First-principles data

At the r²SCAN level, Co₂Pd₆Cu in P-6m2, No. 187 shows a Re(ε) at 633 nm of -11 and an ε″(633 nm) of 21.

According to r²SCAN, Fe₆Ge₂N in P4/mmm, No. 123 has a Re(ε) at 633 nm of -1.7 and an ε″(633 nm) of 24.

At the r²SCAN level, Ag₂AuZn₂ in C2/m, No. 12 shows a Re(ε) at 633 nm of -17 and an ε″(633 nm) of 7.8.

At the r²SCAN level, BaLaAu4 in I-4m2 shows a Re(ε) at 633 nm of -1.7 and an ε″(633 nm) of 14.

At the r²SCAN level, SrNi2Cu3 in Cmcm shows a Re(ε) at 633 nm of -3.2 and an ε″(633 nm) of 16.

According to r²SCAN, La₂Au₂Ga₃ in C2/m, No. 12 has a Re(ε) at 633 nm of -3.9 and an ε″(633 nm) of 22.

According to r²SCAN, Nb4Ru5Ir in P-1 has a Re(ε) at 633 nm of 8.5 and an ε″(633 nm) of 40.

According to r²SCAN, Sc₂CS in P6₃/mmc, No. 194 has a Re(ε) at 633 nm of 13 and an ε″(633 nm) of 8.6.

According to r²SCAN, C49 TiSi2 in Cmcm has a Re(ε) at 633 nm of 9.1 and an ε″(633 nm) of 25.

According to r²SCAN, Li₂Sr₃Tl in P-3m1, No. 164 has a Re(ε) at 633 nm of -3.1 and an ε″(633 nm) of 9.5.

At the r²SCAN level, CrFe₂ in P-3m1, No. 164 shows a Re(ε) at 633 nm of 4.6 and an ε″(633 nm) of 27.

According to r²SCAN, FeCo₂Zn in P4/mmm, No. 123 has a Re(ε) at 633 nm of 11 and an ε″(633 nm) of 33.

At the r²SCAN level, CaAg₃Ga₂ in P6/mmm, No. 191 shows a Re(ε) at 633 nm of -9.4 and an ε″(633 nm) of 15.

According to r²SCAN, LaCu₂Si₂ in I4/mmm, No. 139 has a Re(ε) at 633 nm of 2.1 and an ε″(633 nm) of 17.

According to r²SCAN, Ba₂HfTaS₆ in R-3m, No. 166 has a Re(ε) at 633 nm of 9.6 and an ε″(633 nm) of 3.0.

At the r²SCAN level, CaPd4Zn2 in Fmmm shows a Re(ε) at 633 nm of -6.1 and an ε″(633 nm) of 18.